Crystal & Space group & Functional & Hole mass (harmonic mean over directions) [m_e] & Shear modulus (Hill average) [GPa] & Young's modulus (Hill average) [GPa] & Elastic constant C11 [GPa] & Elastic constant C12 [GPa] & Elastic constant C13 [GPa] \\
\hline
tetragonal Ga$_2$GeSe & I-42d, #122 & DFT (PBEsol) & 0.064 & 32.14 & 81.21 & 85.30 & 44.86 & 41.51 \\